Simulation summary

crystal; space group; system; theory; result; observed
AlMg2AgS4; Pmn2_1; -; HSE06; calculated minimum direct energy gap 3.90 eV; -
Ni2NaO4; C2/m; -; r2SCAN; average volume per atom 10.8 Å³ per atom; -
pyrargyrite (silver thioantimonite); -; -; DD-r2SCANH with spin-orbit coupling; calculated energy gap 1.80 eV; optical gap 1.93 eV (pyrargite, single crystal, 300 K, absorption edge)
dolomite-type MnSnB2O6; -; -; r2SCAN; "ρ_calc 4.80 g/cm3; decomposition energy (negative if stable) -23 meV per atom; cohesive energy per atom 5.87 eV/atom"; density 4.73 g/cm³ (tusionite, dolomite type, measured specific gravity)
Bi2AuPtY2; P-4m2; NSP calculation; r2SCAN; calculated energy gap 0.00 eV; -
BeCa2N2; Ibam; -; HSEsol; average volume per atom 11.9 Å³ per atom; -
GaCo2Li; Fm-3m; -; PBE; bulk elastic modulus 132 GPa; -
cubic PbHfO3; Pm-3m; -; r2SCAN; formation energy per atom -2.72 eV/atom; -